First-principles data

Tl3Ca3SeS2Cl3 (Cm), uniaxially strained by +2% along [100]; HSE06 hybrid DFT; theoretical band-gap energy: 3.23 eV
Mg5HgO6 (C2/m); BEEF-vdW; theoretical band-gap energy: 1.59 eV